With PBE0-D3(BJ), we obtain for the gas-phase reaction Hf(NMe2)4(PH3) → Hf(NMe2)4 + PH3 (remark: not checked against measurements) a bond dissociation enthalpy at 298 K of 20.4 kJ/mol and a reaction entropy at 298 K and 1 bar of 155 J/(mol K).
With r²SCAN-D4//PBE0-D3(BJ), we obtain for the gas-phase reaction NbBr4 → NbBr3 + Br (remark: not checked against measurements) a bond dissociation enthalpy at 298 K of 352.1 kJ/mol.
Calculations on the gas-phase reaction BCl2(OtBu) → BCl2 + OtBu with ωB97M-V//PBE0-D3(BJ) (remark: not checked against measurements) yield a bond dissociation enthalpy at 298 K of 571.2 kJ/mol, a Gibbs energy of reaction at 298 K and 1 bar of 515 kJ/mol, a Gibbs energy of reaction at 500 K and 1 bar of 475 kJ/mol and a Gibbs energy of reaction at 700 K and 1 bar of 436 kJ/mol.
With PBE0-D3(BJ), we obtain for the gas-phase reaction Fe(C6H6)(C4H6) → Fe(C4H6) + C6H6 (C4H6: butadiene) (remark: not checked against measurements) a bond dissociation enthalpy at 298 K of 142.7 kJ/mol and a reaction entropy at 298 K and 1 bar of 204 J/(mol K).
Calculations on the gas-phase reaction SiF4(thf) → SiF4 + THF (thf: tetrahydrofuran) with r²SCAN-D4//PBE0-D3(BJ) (remark: not checked against measurements) yield a bond dissociation enthalpy at 298 K of 24.4 kJ/mol.
With PBE0-D3(BJ), we obtain for the gas-phase reaction TaCl4(OAc) → TaCl4 + OAc (remark: not checked against measurements) a bond dissociation enthalpy at 298 K of 393.9 kJ/mol and a reaction entropy at 298 K and 1 bar of 198 J/(mol K).
With ωB97M-V//PBE0-D3(BJ), we obtain for the gas-phase reaction ZrCl(OH)3 → ZrCl(OH)2 + OH (remark: not checked against measurements) a bond dissociation enthalpy at 298 K of 521.6 kJ/mol, a Gibbs energy of reaction at 298 K and 1 bar of 479 kJ/mol, a Gibbs energy of reaction at 500 K and 1 bar of 451 kJ/mol and a Gibbs energy of reaction at 700 K and 1 bar of 425 kJ/mol.
With ωB97M-V//PBE0-D3(BJ), we obtain for the gas-phase reaction YCp2(NMe2) → YCp2 + NMe2 (remark: not checked against measurements) a bond dissociation enthalpy at 298 K of 359.0 kJ/mol, a Gibbs energy of reaction at 298 K and 1 bar of 299 kJ/mol, a Gibbs energy of reaction at 500 K and 1 bar of 258 kJ/mol and a Gibbs energy of reaction at 700 K and 1 bar of 217 kJ/mol.
With PBE0-D3(BJ), we obtain for the gas-phase reaction CF2Cl2 → CF2Cl + Cl a bond dissociation enthalpy at 298 K of 329.3 kJ/mol and a reaction entropy at 298 K and 1 bar of 150 J/(mol K).
With PBE0-D3(BJ), we obtain for the gas-phase reaction Ti(nBu)Cl3 → TiCl3 + nBu a bond dissociation enthalpy at 298 K of 202.0 kJ/mol and a reaction entropy at 298 K and 1 bar of 187 J/(mol K).
With CCSD(T)//PBE0-D3(BJ), we obtain for the gas-phase reaction GeCl3(acac) → GeCl2(acac) + Cl (acac: acetylacetonato) a bond dissociation enthalpy at 298 K of 339.2 kJ/mol.
With ωB97M(2)//PBE0-D3(BJ), we obtain for the gas-phase reaction Ge(EtCp)2 → Ge(EtCp) + EtCp (remark: not checked against measurements) a bond dissociation enthalpy at 298 K of 278.1 kJ/mol.
Calculations on the gas-phase reaction Cu(dmap) → Cu + dmap (dmap: 1-dimethylamino-2-propoxo) with ωB97M(2)//PBE0-D3(BJ) (remark: not checked against measurements) yield a bond dissociation enthalpy at 298 K of 325.7 kJ/mol.
With CCSD(T)//PBE0-D3(BJ), we obtain for the gas-phase reaction Ti(OH)(OMe)3 → Ti(OH)(OMe)2 + OMe (remark: not checked against measurements) a bond dissociation enthalpy at 298 K of 398.8 kJ/mol.
With ωB97M-V//PBE0-D3(BJ), we obtain for the gas-phase reaction Al(OH) → Al + OH (remark: not checked against measurements) a bond dissociation enthalpy at 298 K of 553.3 kJ/mol, a Gibbs energy of reaction at 298 K and 1 bar of 520 kJ/mol, a Gibbs energy of reaction at 500 K and 1 bar of 496 kJ/mol and a Gibbs energy of reaction at 700 K and 1 bar of 472 kJ/mol.
With CCSD(T)//PBE0-D3(BJ), we obtain for the gas-phase reaction GaCl3(OMe2) → GaCl3 + Me2O a bond dissociation enthalpy at 298 K of 105.9 kJ/mol.
Calculations on the gas-phase reaction SiCl3(NCO) → SiCl3 + NCO with ωB97M(2)//PBE0-D3(BJ) (remark: not checked against measurements) yield a bond dissociation enthalpy at 298 K of 500.9 kJ/mol.
Calculations on the gas-phase reaction TiCl → Ti + Cl with PBE0-D3(BJ) (remark: a ground state's spin is unsure) yield a bond dissociation enthalpy at 298 K of 460.0 kJ/mol and a reaction entropy at 298 K and 1 bar of 94 J/(mol K).
With r²SCAN-D4//PBE0-D3(BJ), we obtain for the gas-phase reaction TaHF4 → TaHF3 + F a bond dissociation enthalpy at 298 K of 593.1 kJ/mol.
With ωB97M(2)//PBE0-D3(BJ), we obtain for the gas-phase reaction NHI2 → NI2 + H (remark: not checked against measurements) a bond dissociation enthalpy at 298 K of 360.4 kJ/mol.
Calculations on the gas-phase reaction ReO3(NEt2) → ReO3 + NEt2 with PBE0-D3(BJ) (remark: not checked against measurements) yield a bond dissociation enthalpy at 298 K of 349.9 kJ/mol and a reaction entropy at 298 K and 1 bar of 185 J/(mol K).
Calculations on the gas-phase reaction TePhCl → TeCl + Ph with r²SCAN-D4//PBE0-D3(BJ) (remark: not checked against measurements; spin-orbit coupling is treated only roughly) yield a bond dissociation enthalpy at 298 K of 241.3 kJ/mol.
With PBE0-D3(BJ), we obtain for the gas-phase reaction RhCp(C2Me2)(CO) → RhCp(CO) + butyne (C2Me2: 2-butyne, butyne: 2-butyne) (remark: not checked against measurements; a ground state's spin is unsure) a bond dissociation enthalpy at 298 K of 188.6 kJ/mol and a reaction entropy at 298 K and 1 bar of 170 J/(mol K).
Calculations on the gas-phase reaction ZrCl3(NHMe) → ZrCl3 + NHMe with ωB97M(2)//PBE0-D3(BJ) (remark: not checked against measurements) yield a bond dissociation enthalpy at 298 K of 395.9 kJ/mol.
With r²SCAN-D4//PBE0-D3(BJ), we obtain for the gas-phase reaction BiMe → Bi + Me (remark: not checked against measurements) a bond dissociation enthalpy at 298 K of 155.5 kJ/mol.
With CCSD(T)//PBE0-D3(BJ), we obtain for the gas-phase reaction BHCl2 → BHCl + Cl (remark: not checked against measurements) a bond dissociation enthalpy at 298 K of 502.8 kJ/mol.
Calculations on the gas-phase reaction SnH3(OH) → SnH2(OH) + H with PBE0-D3(BJ) yield a bond dissociation enthalpy at 298 K of 297.8 kJ/mol and a reaction entropy at 298 K and 1 bar of 116 J/(mol K).
Calculations on the gas-phase reaction SnCp2 → SnCp + Cp with ωB97M-V//PBE0-D3(BJ) (remark: not checked against measurements) yield a bond dissociation enthalpy at 298 K of 268.3 kJ/mol, a Gibbs energy of reaction at 298 K and 1 bar of 207 kJ/mol, a Gibbs energy of reaction at 500 K and 1 bar of 165 kJ/mol and a Gibbs energy of reaction at 700 K and 1 bar of 122 kJ/mol.
With ωB97M(2)//PBE0-D3(BJ), we obtain for the gas-phase reaction Ag(dmap) → Ag + dmap (dmap: 1-dimethylamino-2-propoxo) (remark: not checked against measurements) a bond dissociation enthalpy at 298 K of 226.6 kJ/mol.
With PBE0-D3(BJ), we obtain for the gas-phase reaction BCl(OH)2 → B(OH)2 + Cl (remark: not checked against measurements) a bond dissociation enthalpy at 298 K of 502.3 kJ/mol and a reaction entropy at 298 K and 1 bar of 137 J/(mol K).
Calculations on the gas-phase reaction Al(iPr-fmd)3 → Al(iPr-fmd)2 + iPr-fmd (iPr-fmd: N,N'-diisopropylformamidinato) with ωB97M(2)//PBE0-D3(BJ) (remark: not checked against measurements) yield a bond dissociation enthalpy at 298 K of 479.7 kJ/mol.
With ωB97M-V//PBE0-D3(BJ), we obtain for the gas-phase reaction LaCp3(CO) → LaCp3 + CO (remark: not checked against measurements) a bond dissociation enthalpy at 298 K of 36.7 kJ/mol, a Gibbs energy of reaction at 298 K and 1 bar of -4 kJ/mol, a Gibbs energy of reaction at 500 K and 1 bar of -32 kJ/mol and a Gibbs energy of reaction at 700 K and 1 bar of -60 kJ/mol.